Calculated properties

[BEEF-vdW] Ca2S3O3 (C2): E_f = -1.49 eV per atom